Relaxed structures from a DFT study of these cases:
- an N vacancy with added H near the interface of Al2O3 on GaN(0001)
- an N vacancy near the interface of Al2O3 on GaN(0001)

They can include metastable forms and reference structures, such as a clean host or a free molecule. Learned potentials proposed many of the starting structures, and made any amorphous part.

A periodic cell (Al52Ga75H5N74O79, charge -2), relaxed in r2SCAN:
285
Lattice="11.4785 0 0 -0.4415 11.47 0 -0.3313 -0.3754 23.6772" pbc="T T T"
N 2.547 3.978 0.047
N 7.871 5.492 0.031
N 0.807 10.058 0.046
N 8.742 2.444 0.1
N 10.947 4.766 0.091
N 6.98 8.543 0.148
N 6.549 0.164 0.226
N 0.346 1.664 0.175
N 4.761 6.253 0.158
N 1.699 7.039 0.225
N 3.92 9.355 0.184
N 10.076 7.824 0.303
N 9.166 10.875 0.284
Ga 5.171 1.476 0.683
Ga 2.165 2.179 0.703
Ga 7.366 3.734 0.685
Ga 10.485 2.989 0.76
Ga 4.318 4.463 0.756
Ga 1.23 5.215 0.766
Ga 9.59 5.996 0.811
Ga 6.561 6.742 0.789
Ga 3.483 7.556 0.831
Ga 5.683 9.817 0.834
Ga 2.557 10.614 0.756
Ga 10.982 11.314 0.811
Ga 8.31 0.72 0.859
Ga 0.385 8.315 0.898
Ga 8.706 9.066 0.905
N 5.194 1.444 2.663
N 2.12 2.171 2.659
N 10.494 2.935 2.695
N 7.401 3.732 2.673
N 4.311 4.489 2.705
N 1.217 5.174 2.655
N 9.619 6.015 2.747
N 6.538 6.784 2.737
N 3.457 7.56 2.733
N 2.552 10.616 2.703
N 10.966 11.35 2.74
N 8.294 0.682 2.776
N 0.421 8.272 2.826
N 8.748 9.079 2.816
N 5.671 9.854 2.756
Ga 5.64 3.225 3.343
Ga 2.543 3.958 3.347
Ga 6.513 0.182 3.377
Ga 3.438 0.923 3.352
Ga 0.358 1.681 3.359
Ga 8.727 2.477 3.375
Ga 10.945 4.723 3.355
Ga 7.853 5.508 3.379
Ga 4.752 6.288 3.388
Ga 10.113 7.798 3.43
Ga 6.975 8.566 3.418
Ga 3.881 9.344 3.372
Ga 0.813 10.076 3.428
Ga 9.191 10.876 3.411
Ga 1.754 6.893 3.624
N 6.522 0.21 5.322
N 3.432 0.959 5.306
N 0.336 1.71 5.315
N 8.711 2.467 5.327
N 5.637 3.26 5.299
N 2.541 3.945 5.306
N 10.853 4.682 5.288
N 7.843 5.554 5.325
N 4.694 6.353 5.331
N 3.916 9.45 5.301
N 10.116 7.859 5.358
N 6.982 8.606 5.356
N 0.776 10.2 5.351
N 9.176 10.9 5.356
Ga 1.181 5.303 5.793
Ga 5.186 1.476 5.945
Ga 7.406 3.769 5.946
Ga 4.282 4.551 5.916
Ga 6.482 6.821 5.947
Ga 3.137 7.709 5.872
Ga 11.38 -0.057 6.001
Ga 8.279 0.691 5.968
Ga 2.097 2.201 5.978
Ga 10.481 2.954 5.972
Ga 9.655 6.065 5.951
Ga 8.777 9.093 5.975
Ga 5.647 9.888 5.957
Ga 2.552 10.65 5.969
Ga 0.551 8.364 6.093
H 0.571 6.72 6.265
N 8.289 0.682 7.927
N 5.178 1.468 7.9
N 2.096 2.2 7.946
N 10.509 2.963 7.943
N 7.416 3.755 7.904
N 4.315 4.519 7.871
N 9.616 6.042 7.917
N 6.535 6.827 7.9
N 3.408 7.581 7.903
N 8.754 9.109 7.935
N 5.625 9.895 7.914
N 2.533 10.651 7.935
N -0.084 -0.065 7.967
N 1.239 5.238 7.979
N 0.322 8.39 8.087
Ga 8.734 2.468 8.538
Ga 5.634 3.255 8.495
Ga 2.569 3.988 8.533
Ga 10.929 4.768 8.546
Ga 7.85 5.548 8.537
Ga 4.745 6.322 8.459
Ga 6.97 8.628 8.506
Ga 3.847 9.359 8.523
Ga 6.506 0.213 8.551
Ga 3.427 0.943 8.583
Ga 0.345 1.694 8.628
Ga 1.653 7.06 8.552
Ga 10.06 7.812 8.594
Ga 9.192 10.892 8.582
Ga 0.791 10.134 8.656
N 5.634 3.266 10.433
N 4.779 6.329 10.407
N 6.986 8.678 10.45
N 6.486 0.26 10.507
N 8.735 2.465 10.485
N 2.608 3.976 10.519
N 7.814 5.545 10.516
N 3.849 9.388 10.486
N 9.215 10.901 10.541
N 3.403 0.939 10.551
N 0.344 1.654 10.64
N 10.87 4.755 10.552
N 1.693 7.037 10.582
N 10.055 7.763 10.567
N 0.807 10.057 10.627
Ga 7.391 3.736 11.045
Ga 1.224 5.222 10.981
Ga 6.507 6.879 11.05
Ga 5.628 9.931 11.046
Ga 10.472 2.948 11.129
Ga 4.375 4.57 11.059
Ga 3.483 7.593 11.071
Ga 8.768 9.122 11.094
Ga 8.276 0.683 11.173
Ga 5.15 1.535 11.164
Ga 2.126 2.226 11.205
Ga 0.339 8.252 11.233
Ga 2.547 10.629 11.219
Ga -0.074 -0.175 11.313
Ga 9.534 6.026 11.263
H 8.3 0.644 12.71
O 1.093 5.028 12.829
O 6.583 7.383 12.83
O 7.315 3.39 12.881
O 4.758 4.777 12.924
O 3.883 7.516 12.886
O 9.065 8.981 12.936
O 5.354 9.997 12.876
O 4.814 1.929 12.952
O 1.836 2.454 13.059
O 10.39 3.004 13.085
O 9.028 6.135 13.142
O -0.26 10.727 13.118
O 2.568 10.857 13.119
O 0.218 7.872 13.176
Al 8.14 7.675 13.65
Al 5.602 3.315 13.74
Al 0.505 3.593 13.78
Al 5.3 8.377 13.792
Al 8.726 2.905 13.877
Al 4.019 6.075 13.909
Al 0.829 6.383 13.917
Al 4.189 10.886 13.928
Al 10.569 9.21 14.063
Al 1.132 11.159 14.312
Al 2.826 2.418 14.547
O 8.639 1.334 14.755
O -0.298 5.247 14.823
O 2.416 6.204 14.755
Al 9.335 5.738 14.911
O 6.967 8.613 14.855
O 5.513 0.469 15.025
O 4.114 3.593 15.012
O 4.26 9.415 14.969
O 5.078 6.851 15.061
O 9.648 7.625 15.113
O 0.403 0.806 15.164
O 6.639 2.978 15.234
O 8.973 4.014 15.186
O 0.721 9.654 15.248
O 9.443 10.245 15.23
O 3.013 0.779 15.263
Al 10.134 0.504 15.358
O 1.338 3.17 15.37
Al 7.008 1.175 15.592
O 7.524 5.934 15.663
Al 7.96 9.633 15.945
Al 6.497 7.312 16.121
Al 7.461 4.216 16.294
Al 4.477 0.844 16.51
Al 2.413 6.485 16.505
Al 0.612 1.964 16.632
Al -0.163 5.045 16.62
O 7.24 11.085 16.552
Al 4.349 3.959 16.738
Al 4.068 9.15 16.656
O 10.309 1.424 16.842
O 2.578 8.213 16.839
O 0.75 6.458 16.931
Al 0.983 9.125 16.898
O 9.729 5.819 16.962
Al 9.626 7.607 17.021
O 7.972 8.267 17.087
O 6.14 1.435 17.214
O 3.815 2.373 17.316
O 5.328 8.05 17.346
O 5.927 4.519 17.381
O 3.239 5.219 17.412
O 10.778 8.896 17.442
O -0.036 3.536 17.508
O 3.973 10.745 17.455
O 8.503 3.811 17.777
Al 9.563 2.453 18.029
Al 7.144 0.359 18.076
O 1.471 1.369 18.105
O 1.563 9.857 18.482
Al 9.067 5.357 18.695
O 8.49 1.18 18.759
Al 3.356 2.332 19.025
O 9.705 7.222 19
Al 5.078 7.673 19.064
Al 10.269 9.287 19.13
Al 1.528 -0.021 19.21
Al 5.909 4.644 19.214
O 5.904 10.783 19.247
O 2.146 3.67 19.333
O 8.676 10.113 19.334
O -0.632 11.004 19.326
Al 0.317 3.454 19.379
O 10.714 4.952 19.441
Al 2.934 5.319 19.37
O 4.656 6.008 19.412
O 3.748 8.803 19.408
Al 4.087 10.642 19.356
O 10.562 2.186 19.506
O 1.685 6.637 19.465
O 3.395 0.594 19.582
Al 9.859 0.489 19.678
O 4.84 3.27 19.681
O 7.549 5.219 19.703
Al 1.947 8.441 19.655
Al -0.188 6.657 19.813
O 6.509 8.085 19.931
Al 7.115 9.68 19.866
O 0.124 8.489 20.077
O 1.587 -0.29 21.14
O 6.736 2.064 21.329
O 0.546 3.617 21.291
O 3.063 5.121 21.287
O 3.98 10.61 21.31
O 9.32 0.613 21.407
O 3.41 2.271 21.507
O 5.821 4.771 21.517
O 10.788 6.306 21.547
O 2.052 8.646 21.468
Al 5.26 2.932 21.579
O 8.96 3.842 21.558
O 7.248 9.751 21.631
Al 3.171 0.443 21.69
Al 7.617 5.131 21.669
O 8.042 6.921 21.725
O 4.84 7.635 21.73
O 10.032 9.255 21.728
Al 0.487 9.581 21.787
Al 8.347 2.12 21.9
Al 2.245 3.631 21.857
Al 10.607 4.504 21.905
Al 6.645 8.061 21.901
Al 4.487 5.888 21.988
Al 3.675 8.995 22.021
Al 9.652 7.518 22.162
Al 8.771 10.467 22.153
H -0.002 1.259 22.832
H 6.253 -0.235 22.883
H 1.354 6.723 22.884
N 3.107 0.499 23.642
N 5.27 2.858 23.636

A periodic cell (Al52Ga75H5N74O79, charge -2), relaxed in r2SCAN:
285
Lattice="11.4785 0 0 -0.4415 11.47 0 -0.3313 -0.3754 23.6772" pbc="T T T"
N 2.558 3.997 0.041
N 7.885 5.501 0.031
N 0.814 10.104 0.014
N 8.761 2.46 0.114
N 10.964 4.783 0.094
N 4.781 6.259 0.131
N 6.985 8.559 0.145
N 6.563 0.184 0.233
N 0.356 1.69 0.2
N 1.712 7.069 0.184
N 3.932 9.395 0.157
N 10.066 7.833 0.272
N 9.179 10.889 0.29
Ga 5.179 1.491 0.689
Ga 2.175 2.209 0.723
Ga 7.377 3.745 0.69
Ga 10.498 3.016 0.787
Ga 4.325 4.479 0.752
Ga 1.249 5.244 0.752
Ga 9.606 6.007 0.813
Ga 6.574 6.754 0.779
Ga 3.512 7.585 0.764
Ga 0.374 8.359 0.812
Ga 5.69 9.835 0.833
Ga 2.563 10.637 0.75
Ga 10.992 11.336 0.821
Ga 8.324 0.735 0.867
Ga 8.713 9.077 0.902
N 1.252 5.24 2.635
N 5.199 1.457 2.669
N 2.127 2.218 2.685
N 10.515 2.977 2.726
N 7.407 3.737 2.68
N 4.315 4.504 2.706
N 6.556 6.792 2.728
N 3.514 7.597 2.656
N 0.382 8.355 2.711
N 2.557 10.639 2.703
N 8.309 0.696 2.785
N 9.639 6.018 2.752
N 8.756 9.085 2.815
N 5.682 9.87 2.757
N 10.979 11.374 2.756
Ga 5.64 3.238 3.347
Ga 6.523 0.196 3.38
Ga 3.437 0.95 3.358
Ga 0.365 1.702 3.376
Ga 8.743 2.494 3.386
Ga 2.533 4.024 3.371
Ga 10.998 4.77 3.406
Ga 7.866 5.513 3.375
Ga 4.766 6.301 3.361
Ga 1.749 7.074 3.428
Ga 10.129 7.801 3.415
Ga 6.983 8.574 3.415
Ga 3.89 9.365 3.374
Ga 0.82 10.085 3.432
Ga 9.202 10.88 3.414
H 0.773 6.491 4.622
N 6.518 0.205 5.325
N 3.398 0.985 5.314
N 0.341 1.666 5.334
N 8.701 2.452 5.337
N 5.605 3.256 5.305
N 2.451 4.106 5.343
N 10.844 4.656 5.349
N 7.822 5.53 5.323
N 4.72 6.337 5.307
N 3.911 9.438 5.311
N 10.107 7.798 5.357
N 6.988 8.599 5.356
N 0.797 10.025 5.372
N 9.193 10.877 5.36
Ga 3.189 7.622 5.809
Ga 5.171 1.466 5.948
Ga 4.256 4.561 5.924
Ga 6.489 6.814 5.948
Ga 8.285 0.67 5.969
Ga 2.074 2.275 5.974
Ga 10.476 2.917 5.993
Ga 7.384 3.748 5.952
Ga 9.609 6.017 5.963
Ga 8.791 9.07 5.977
Ga 5.645 9.88 5.961
Ga 2.539 10.636 5.965
Ga -0.498 11.33 5.998
Ga 1.052 5.451 6.067
Ga 0.53 8.057 6.081
N 8.286 0.661 7.928
N 5.169 1.457 7.902
N 2.089 2.202 7.944
N 7.402 3.738 7.91
N 4.296 4.518 7.879
N 9.594 6.016 7.934
N 6.528 6.817 7.901
N 3.411 7.581 7.899
N 8.761 9.086 7.937
N 5.63 9.886 7.917
N 2.529 10.636 7.93
N -0.077 -0.095 7.963
N 10.496 2.934 7.965
N 1.19 5.221 8.104
N 0.331 8.331 8.064
Ga 8.719 2.444 8.547
Ga 5.618 3.246 8.499
Ga 4.738 6.323 8.467
Ga 6.972 8.617 8.508
Ga 3.851 9.349 8.52
Ga 6.501 0.203 8.553
Ga 3.415 0.931 8.575
Ga 0.342 1.669 8.628
Ga 2.562 3.972 8.565
Ga 10.876 4.734 8.61
Ga 7.828 5.533 8.552
Ga 1.675 7.049 8.586
Ga 10.061 7.783 8.603
Ga 0.79 10.089 8.629
Ga 9.194 10.873 8.577
N 5.625 3.257 10.437
N 4.773 6.322 10.415
N 6.478 0.252 10.508
N 3.395 0.927 10.545
N 8.725 2.447 10.494
N 2.607 3.963 10.542
N 7.801 5.534 10.528
N 6.983 8.668 10.452
N 3.847 9.38 10.487
N 9.212 10.886 10.535
N 0.34 1.637 10.642
N 10.848 4.736 10.596
N 1.696 7.027 10.607
N 10.053 7.747 10.572
N 0.803 10.033 10.61
Ga 7.383 3.721 11.049
Ga 1.215 5.209 10.988
Ga 5.623 9.923 11.048
Ga 10.462 2.921 11.147
Ga 4.373 4.564 11.072
Ga 6.499 6.873 11.06
Ga 3.482 7.59 11.084
Ga 8.766 9.11 11.094
Ga 8.269 0.663 11.178
Ga 5.139 1.526 11.165
Ga 2.12 2.21 11.211
Ga 0.336 8.239 11.244
Ga 2.539 10.617 11.211
Ga 9.519 6.016 11.285
Ga -0.516 11.274 11.301
H 8.297 0.606 12.714
O 1.097 5.017 12.839
O 6.576 7.385 12.836
O 7.31 3.38 12.885
O 4.766 4.782 12.931
O 3.882 7.517 12.897
O 9.062 8.975 12.935
O 5.347 9.999 12.879
O 4.797 1.935 12.953
O 1.828 2.438 13.062
O 10.387 2.99 13.099
O -0.26 10.715 13.109
O 2.562 10.856 13.112
O 9.015 6.135 13.155
O 0.214 7.864 13.183
Al 5.599 3.315 13.744
Al 8.133 7.677 13.657
Al 0.505 3.582 13.783
Al 5.295 8.382 13.799
Al 8.721 2.908 13.885
Al 4.02 6.076 13.917
Al 0.83 6.376 13.921
Al 4.18 10.891 13.929
Al 10.565 9.205 14.064
Al 1.126 11.159 14.302
Al 2.831 2.415 14.541
O 8.633 1.335 14.752
O -0.301 5.249 14.829
O 2.416 6.205 14.762
Al 9.333 5.743 14.921
O 6.962 8.618 14.86
O 5.513 0.474 15.022
O 4.112 3.597 15.013
O 4.254 9.42 14.972
O 5.075 6.855 15.071
O 9.646 7.632 15.116
O 0.397 0.808 15.15
O 6.636 2.983 15.238
O 8.969 4.019 15.19
O 0.719 9.658 15.245
O 9.439 10.248 15.225
O 3.015 0.776 15.26
Al 10.13 0.506 15.351
O 1.343 3.168 15.368
Al 7.006 1.178 15.592
O 7.522 5.941 15.669
Al 7.959 9.638 15.946
Al 6.496 7.318 16.128
Al 7.459 4.221 16.298
Al 4.477 0.85 16.51
Al 2.413 6.492 16.51
Al 0.61 1.964 16.621
Al -0.165 5.049 16.624
O 7.242 11.091 16.554
Al 4.351 3.967 16.737
Al 4.067 9.156 16.659
O 10.306 1.427 16.834
O 2.575 8.221 16.845
O 0.751 6.459 16.941
Al 0.982 9.139 16.896
O 9.728 5.827 16.96
Al 9.626 7.616 17.024
O 7.971 8.274 17.09
O 6.141 1.44 17.214
O 3.818 2.381 17.316
O 5.327 8.059 17.35
O 5.929 4.526 17.384
O 3.245 5.23 17.415
O 10.779 8.907 17.441
O -0.04 3.535 17.501
O 3.976 10.752 17.454
O 8.507 3.817 17.777
Al 9.572 2.461 18.025
Al 7.151 0.371 18.077
O 1.462 1.369 18.087
O 1.566 9.871 18.478
Al 9.074 5.362 18.692
O 8.496 1.193 18.76
Al 3.38 2.348 19.03
O 9.708 7.23 18.998
Al 5.083 7.687 19.069
Al 10.27 9.299 19.13
Al 1.532 -0.004 19.202
Al 5.92 4.653 19.217
O 5.908 10.8 19.247
O 2.156 3.675 19.328
O 8.678 10.127 19.327
O -0.627 11.012 19.332
Al 0.326 3.459 19.373
O 10.728 4.962 19.425
Al 2.939 5.329 19.366
O 4.664 6.018 19.42
O 3.754 8.82 19.412
Al 4.091 10.662 19.351
O 10.569 2.194 19.505
O 1.694 6.65 19.464
O 3.399 0.613 19.569
Al 1.951 8.455 19.647
Al 9.864 0.5 19.68
O 4.859 3.275 19.683
O 7.56 5.226 19.701
Al -0.179 6.666 19.803
O 6.514 8.103 19.929
Al 7.119 9.698 19.866
O 0.129 8.499 20.069
O 1.595 -0.259 21.13
O 6.753 2.072 21.343
O 0.555 3.629 21.287
O 3.07 5.13 21.278
O 3.988 10.64 21.301
O 9.331 0.626 21.411
O 3.424 2.286 21.504
O 5.835 4.776 21.508
O 10.788 6.313 21.534
O 2.056 8.675 21.455
Al 5.275 2.94 21.585
O 8.974 3.853 21.56
O 7.255 9.767 21.631
Al 3.175 0.465 21.694
Al 7.628 5.139 21.668
O 8.035 6.929 21.713
O 4.843 7.652 21.721
O 10.032 9.267 21.713
Al 0.491 9.612 21.766
Al 8.364 2.132 21.911
Al 2.254 3.642 21.853
Al 10.619 4.514 21.908
Al 6.648 8.076 21.898
Al 4.502 5.898 21.962
Al 3.683 9.023 21.998
Al 9.645 7.527 22.135
Al 8.778 10.48 22.157
H 1.369 6.731 22.843
H 6.268 -0.212 22.89
H 0.007 1.289 22.857
N 3.112 0.526 23.649
N 5.281 2.871 23.641

A periodic cell (Al52Ga75H5N74O79, charge -1, net moment 1 μB), relaxed in r2SCAN:
285
Lattice="11.4785 0 0 -0.4415 11.47 0 -0.3313 -0.3754 23.6772" pbc="T T T"
N 7.867 5.494 0.028
N 0.801 10.094 0.02
N 8.747 2.456 0.11
N 2.536 4 0.064
N 10.951 4.78 0.102
N 4.772 6.252 0.121
N 6.971 8.555 0.143
N 6.549 0.182 0.23
N 0.344 1.684 0.201
N 1.695 7.062 0.203
N 3.922 9.393 0.15
N 10.047 7.828 0.273
N 9.166 10.886 0.288
Ga 5.164 1.487 0.684
Ga 2.163 2.2 0.72
Ga 7.359 3.737 0.68
Ga 4.315 4.476 0.749
Ga 3.514 7.584 0.734
Ga 2.552 10.628 0.745
Ga 10.482 3.007 0.777
Ga 1.226 5.238 0.764
Ga 9.582 6.001 0.802
Ga 6.561 6.75 0.768
Ga 0.348 8.357 0.801
Ga 5.68 9.835 0.822
Ga 10.978 11.331 0.815
Ga 8.31 0.732 0.86
Ga 8.694 9.077 0.891
N 3.503 7.589 2.627
N 5.182 1.448 2.669
N 2.114 2.215 2.687
N 10.504 2.966 2.723
N 7.391 3.727 2.675
N 4.299 4.505 2.71
N 1.218 5.249 2.688
N 9.612 6.009 2.745
N 6.54 6.79 2.724
N 0.353 8.325 2.723
N 2.543 10.622 2.707
N 8.298 0.691 2.781
N 8.737 9.084 2.808
N 5.668 9.867 2.752
N 10.97 11.359 2.755
Ga 5.626 3.228 3.342
Ga 4.756 6.3 3.348
Ga 1.716 7.042 3.27
Ga 6.512 0.193 3.373
Ga 3.425 0.938 3.356
Ga 0.355 1.689 3.373
Ga 8.727 2.486 3.38
Ga 2.532 4.006 3.383
Ga 10.945 4.75 3.4
Ga 7.84 5.5 3.364
Ga 10.077 7.79 3.406
Ga 6.966 8.572 3.409
Ga 3.885 9.353 3.358
Ga 0.807 10.072 3.427
Ga 9.188 10.876 3.409
H 2.302 7.406 4.74
N 6.522 0.209 5.321
N 3.39 0.96 5.315
N 0.343 1.653 5.33
N 8.715 2.461 5.333
N 5.601 3.243 5.302
N 2.46 4.097 5.341
N 10.871 4.694 5.339
N 7.813 5.51 5.313
N 4.745 6.324 5.31
N 10.036 7.786 5.346
N 3.919 9.428 5.31
N 6.968 8.596 5.352
N 0.797 9.965 5.369
N 9.189 10.871 5.355
Ga 5.164 1.456 5.949
Ga 4.264 4.542 5.929
Ga 8.293 0.678 5.968
Ga 2.075 2.263 5.975
Ga 10.494 2.931 5.986
Ga 7.379 3.733 5.954
Ga 1.079 5.492 6.017
Ga 9.581 6.003 5.962
Ga 6.516 6.804 5.952
Ga 3.437 7.649 5.977
Ga 8.757 9.078 5.981
Ga 5.657 9.898 5.964
Ga 2.53 10.615 5.973
Ga -0.5 11.31 5.994
Ga 0.413 8.04 6.061
N 8.29 0.663 7.924
N 5.166 1.451 7.9
N 2.088 2.204 7.94
N 7.401 3.734 7.908
N 4.3 4.517 7.88
N 9.593 6.012 7.926
N 6.535 6.813 7.902
N 3.437 7.584 7.948
N 8.757 9.085 7.937
N 5.632 9.888 7.917
N 2.527 10.629 7.932
N -0.074 -0.105 7.954
N 10.505 2.939 7.953
N 1.195 5.244 8.041
N 0.325 8.312 8.031
Ga 8.726 2.446 8.545
Ga 5.618 3.237 8.504
Ga 2.554 3.982 8.549
Ga 4.765 6.3 8.503
Ga 6.971 8.616 8.52
Ga 6.506 0.207 8.56
Ga 3.411 0.933 8.578
Ga 0.342 1.663 8.624
Ga 10.889 4.738 8.596
Ga 7.833 5.524 8.56
Ga 1.67 7.05 8.596
Ga 10.05 7.777 8.608
Ga 3.862 9.376 8.558
Ga 0.786 10.075 8.624
Ga 9.194 10.872 8.579
N 5.623 3.254 10.437
N 4.778 6.318 10.43
N 6.48 0.252 10.512
N 3.392 0.926 10.543
N 8.729 2.449 10.488
N 2.599 3.969 10.523
N 7.805 5.529 10.529
N 6.982 8.665 10.458
N 3.851 9.382 10.502
N 9.212 10.884 10.532
N 0.339 1.633 10.632
N 10.858 4.738 10.58
N 1.698 7.028 10.597
N 10.054 7.745 10.568
N 0.8 10.024 10.599
Ga 1.216 5.211 10.999
Ga 10.466 2.922 11.144
Ga 7.383 3.716 11.052
Ga 4.368 4.556 11.078
Ga 6.506 6.867 11.077
Ga 3.486 7.589 11.095
Ga 8.767 9.109 11.1
Ga 5.63 9.925 11.066
Ga 8.274 0.666 11.18
Ga 5.136 1.523 11.171
Ga 2.116 2.212 11.206
Ga 2.533 10.617 11.216
Ga 9.524 6.013 11.286
Ga 0.334 8.237 11.254
Ga -0.516 11.271 11.3
H 8.308 0.611 12.715
O 1.097 5.022 12.841
O 6.581 7.384 12.845
O 7.31 3.372 12.882
O 4.768 4.782 12.926
O 3.882 7.514 12.902
O 9.065 8.972 12.935
O 5.346 9.997 12.888
O 4.785 1.942 12.953
O 1.828 2.445 13.053
O 10.388 2.995 13.091
O 9.021 6.131 13.15
O -0.256 10.714 13.104
O 2.559 10.848 13.107
O 0.215 7.861 13.179
Al 5.598 3.316 13.746
Al 8.138 7.675 13.668
Al 0.504 3.585 13.787
Al 5.296 8.38 13.81
Al 8.723 2.904 13.885
Al 4.021 6.07 13.924
Al 0.83 6.377 13.931
Al 4.173 10.889 13.937
Al 10.566 9.207 14.069
Al 1.127 11.155 14.305
Al 2.837 2.412 14.531
O 8.639 1.334 14.755
O -0.3 5.242 14.829
O 2.417 6.204 14.765
Al 9.332 5.738 14.921
O 6.961 8.619 14.864
O 5.519 0.473 15.018
O 4.11 3.607 15.004
O 4.249 9.418 14.977
O 5.076 6.854 15.074
O 9.642 7.627 15.113
O 0.402 0.801 15.16
O 3.024 0.765 15.242
O 6.636 2.982 15.236
O 8.969 4.016 15.189
O 0.714 9.648 15.241
O 9.438 10.246 15.226
Al 10.133 0.504 15.361
O 1.348 3.16 15.365
Al 7.01 1.177 15.593
O 7.522 5.94 15.666
Al 7.956 9.64 15.95
Al 6.496 7.317 16.133
Al 7.456 4.22 16.297
Al 4.483 0.847 16.504
Al 2.412 6.493 16.513
Al 0.615 1.969 16.627
Al -0.166 5.053 16.627
O 7.244 11.094 16.558
Al 4.347 3.969 16.731
Al 4.064 9.157 16.665
O 10.314 1.426 16.843
O 0.746 6.469 16.931
O 2.574 8.22 16.851
Al 0.977 9.129 16.895
O 9.726 5.825 16.962
Al 9.62 7.612 17.024
O 7.968 8.273 17.092
O 6.138 1.441 17.212
O 3.812 2.378 17.291
O 5.922 4.527 17.382
O 3.238 5.226 17.418
O 5.322 8.056 17.354
O 10.772 8.904 17.439
O -0.037 3.54 17.504
O 3.971 10.755 17.457
O 8.502 3.816 17.776
Al 9.566 2.46 18.026
Al 7.145 0.373 18.079
O 1.485 1.386 18.103
O 1.558 9.869 18.477
Al 9.063 5.36 18.693
O 8.49 1.193 18.762
Al 3.326 2.334 18.988
O 9.7 7.226 19.001
Al 5.073 7.683 19.071
Al 10.266 9.302 19.123
Al 1.528 -0.008 19.206
Al 5.9 4.641 19.215
O 5.903 10.799 19.249
O 2.136 3.678 19.331
O 8.675 10.127 19.338
O -0.632 11.017 19.321
Al 0.312 3.463 19.379
O 10.712 4.959 19.439
Al 2.927 5.324 19.368
O 4.651 6.016 19.432
O 3.747 8.82 19.422
Al 4.087 10.665 19.354
O 10.564 2.194 19.506
O 1.681 6.648 19.463
O 3.389 0.613 19.582
Al 1.942 8.453 19.646
Al 9.858 0.501 19.68
O 4.82 3.268 19.672
O 7.545 5.217 19.7
Al -0.19 6.666 19.807
O 6.506 8.1 19.93
Al 7.112 9.694 19.864
O 0.117 8.502 20.073
O 1.582 -0.266 21.135
O 6.734 2.07 21.342
O 0.542 3.624 21.299
O 3.049 5.128 21.286
O 3.981 10.642 21.307
O 9.323 0.626 21.412
O 3.407 2.285 21.534
O 5.82 4.762 21.502
O 10.783 6.314 21.543
O 2.045 8.668 21.458
Al 5.249 2.932 21.567
O 8.962 3.849 21.565
O 7.245 9.763 21.632
Al 3.163 0.464 21.689
Al 7.612 5.13 21.653
O 8.022 6.921 21.715
O 4.834 7.648 21.722
O 10.024 9.264 21.723
Al 0.479 9.603 21.761
Al 8.349 2.128 21.903
Al 2.239 3.64 21.863
Al 10.607 4.513 21.905
Al 4.492 5.892 21.946
Al 6.637 8.072 21.89
Al 3.675 9.021 21.985
Al 9.63 7.524 22.13
Al 8.768 10.478 22.151
H 6.253 -0.213 22.887
H -0.004 1.282 22.857
H 1.339 6.707 22.86
N 5.264 2.866 23.644
N 3.096 0.518 23.654
